First-principles data

monoclinic GeCO4 in Cc by optB86b-vdW (remark: doubtful: it includes the strain energy of another functional's geometry) → energy of formation -1.29 eV/atom
cubic Cu2NiPb in Fm-3m by r²SCAN+rVV10 → energy of formation 0.30 eV/atom
orthorhombic Pb2SbTaO6 in Amm2 by DFT (PBEsol) → energy of formation -1.74 eV/atom
orthorhombic Nb2WMoSe8 in Pmm2 by MACE-MPA-0 (machine-learned potential) (remark: doubtful: it includes the strain energy of another functional's geometry) → energy of formation -0.73 eV/atom
trigonal AlB2N3 in P3m1 by PET-OMat-S (machine-learned potential) (remark: doubtful: it includes the strain energy of another functional's geometry) → energy of formation -0.56 eV/atom
Cs2AgSbBr6 double perovskite in Fm-3m by PET-MAD-S 1.6+D3(BJ) (machine-learned potential) → energy of formation -1.42 eV/atom
In5Al2GaSe8 in C2 by optB88-vdW (remark: doubtful: it includes the strain energy of another functional's geometry) → energy of formation -0.62 eV/atom
orthorhombic Pt3Rh in Cmmm by DFT (PBEsol) → energy of formation 0.00 eV/atom
wurtzite cadmium(II) selenide in P63mc by PET-MAD-S 1.6+D3(BJ) (machine-learned potential) → energy of formation -0.74 eV/atom; vs experiment: formation enthalpy -0.7546 eV/atom
tetragonal BaPbHf2O6 in P4/mmm by DFT-LDA → energy of formation -3.34 eV/atom
orthorhombic HfVC in Pnma by r2SCAN meta-GGA (remark: doubtful: it includes the strain energy of another functional's geometry) → energy of formation -0.55 eV/atom
hexagonal CrTiN2 in P63/mmc by r2SCAN meta-GGA (remark: doubtful: it includes the strain energy of another functional's geometry) → energy of formation -1.21 eV/atom
monoclinic Lu3AlO6 in Pm by DFT (PBEsol) → energy of formation -3.18 eV/atom
rhombohedral SrCo5In in R-3m by DFT (PBE) → energy of formation 0.13 eV/atom
hexagonal ordered Ta0.5Nb0.5C in P-6m2 by DFT (PBE) → energy of formation -0.57 eV/atom
hexagonal AgIn3 in P63/mmc by DFT (PBE) (remark: doubtful: it includes the strain energy of another functional's geometry) → energy of formation 0.11 eV/atom
orthorhombic ordered Sn0.5Si0.5O2 in Ima2 by SCAN (remark: doubtful: it includes the strain energy of another functional's geometry) → energy of formation -2.18 eV/atom
TiTaWSi6 in P2 by DFT (PBEsol) → energy of formation -0.57 eV/atom
cubic ordered Ta0.5Nb0.5W in F-43m by PET-OMAD-S (machine-learned potential) → energy of formation -0.05 eV/atom
rhombohedral Lu2Pt8GaSb in R3m by SevenNet-0 (machine-learned potential) → energy of formation -0.72 eV/atom
tetragonal Hf2GeTiO8 in P-42m by DFT (PBE) (remark: doubtful: it includes the strain energy of another functional's geometry) → energy of formation -2.99 eV/atom
TiGe3Si2N8 in Pm by PET-MAD-S 1.6 (machine-learned potential) → energy of formation -0.76 eV/atom
orthorhombic Ge2BiSb3Se8 in C222 by DFT (PBEsol) → energy of formation -0.18 eV/atom
tetragonal CsSc2P2 in I4/mmm by SCAN (remark: doubtful: it includes the strain energy of another functional's geometry) → energy of formation -1.13 eV/atom